Simulation summary

Within r²SCAN+rVV10, the sodium lithium aluminum telluride NaLiAl2Te4 in No. 82 is found to have a Na-projected mean phonon frequency of 157 cm⁻¹, a Li-projected mean phonon frequency of 249 cm⁻¹, an Al-projected mean phonon frequency of 284 cm⁻¹ and a Te-projected mean phonon frequency of 93 cm⁻¹.